First-principles data

Within r2SCAN, Mo58Ti16Al14Nb12 glass (remark: a learned potential made the glass; some cells are partly ordered) is found to have a Kubo–Greenwood ρ_dc at room temperature of 134 uOhm cm.

Within r2SCAN, Ni50W33B17 glass (remark: a learned potential made the glass) is found to have a Kubo–Greenwood ρ_dc at room temperature of 155 uOhm cm.

Within r2SCAN, amorphous Mo59Nb25Ti16 (remark: a learned potential made the glass; some cells are partly ordered) is found to have a Kubo–Greenwood ρ_dc at room temperature of 112 uOhm cm.

Within r2SCAN, W58Ta15B27 glass (remark: a learned potential made the glass) is found to have a Kubo–Greenwood ρ_dc at room temperature of 171 uOhm cm.

Zr71Au19Cu10 glass was studied in r2SCAN (remark: a learned potential made the glass), where its Kubo–Greenwood ρ_dc at room temperature equals 172 uOhm cm.

Within r2SCAN, Ni60W9Si9N22 glass (remark: a learned potential made the glass) is found to have a Kubo–Greenwood ρ_dc at room temperature of 189 uOhm cm.

Mo70Ge30 glass (at.%) was studied in r2SCAN (remark: a learned potential made the glass; some cells are partly ordered), where its Kubo–Greenwood ρ_dc at room temperature equals 154 uOhm cm.

Mo56Ni32Nb12 glass was studied in r2SCAN (remark: a learned potential made the glass), where its Kubo–Greenwood ρ_dc at room temperature equals 115 uOhm cm.

W56Pd5N39 glass was studied in r2SCAN (remark: a learned potential made the glass), where its Kubo–Greenwood ρ_dc at room temperature equals 257 uOhm cm.

Ni69Mg12Si19 glass was studied in r2SCAN (remark: a learned potential made the glass), where its Kubo–Greenwood ρ_dc at room temperature equals 103 uOhm cm.

Within r2SCAN, amorphous W75Hf11Ni8Si6 (remark: a learned potential made the glass; some cells are partly ordered) is found to have a Kubo–Greenwood ρ_dc at room temperature of 159 uOhm cm.

Within r2SCAN, Ni51Si21N28 glass (remark: a learned potential made the glass; the alloy has partly unmixed) is found to have a Kubo–Greenwood ρ_dc at room temperature of 287 uOhm cm.

W73Ni27 glass was studied in r2SCAN (remark: a learned potential made the glass; some cells are partly ordered), where its Kubo–Greenwood ρ_dc at room temperature equals 135 uOhm cm.

amorphous Ca40Zr40Cu20 was studied in r2SCAN (remark: a learned potential made the glass; the alloy has partly unmixed), where its Kubo–Greenwood ρ_dc at room temperature equals 175 uOhm cm.

amorphous W52Zr48 was studied in r2SCAN (remark: a learned potential made the glass), where its Kubo–Greenwood ρ_dc at room temperature equals 151 uOhm cm.

Within r2SCAN, Zr65N35 glass (remark: a learned potential made the glass; some cells are partly ordered) is found to have a Kubo–Greenwood ρ_dc at room temperature of 258 uOhm cm.

Zr67W21Si12 glass was studied in r2SCAN (remark: a learned potential made the glass), where its Kubo–Greenwood ρ_dc at room temperature equals 160 uOhm cm.

Within r2SCAN, Ta51Cu27N22 glass (remark: a learned potential made the glass) is found to have a Kubo–Greenwood ρ_dc at room temperature of 213 uOhm cm.

Within r2SCAN, Ni50W10Ta6B34 glass (remark: a learned potential made the glass) is found to have a Kubo–Greenwood ρ_dc at room temperature of 177 uOhm cm.

Within r2SCAN, W56B10N34 glass (remark: a learned potential made the glass) is found to have a Kubo–Greenwood ρ_dc at room temperature of 246 uOhm cm.

Within r2SCAN, amorphous Ti59Mo27Pd14 (remark: a learned potential made the glass) is found to have a Kubo–Greenwood ρ_dc at room temperature of 156 uOhm cm.

Within r2SCAN, Ni50W15B35 glass (remark: a learned potential made the glass) is found to have a Kubo–Greenwood ρ_dc at room temperature of 171 uOhm cm.

W64Ni36 glass was studied in r2SCAN (remark: a learned potential made the glass; some cells are partly ordered), where its Kubo–Greenwood ρ_dc at room temperature equals 139 uOhm cm.

Within r2SCAN, Ti53Cu15Si32 glass (remark: a learned potential made the glass) is found to have a Kubo–Greenwood ρ_dc at room temperature of 217 uOhm cm.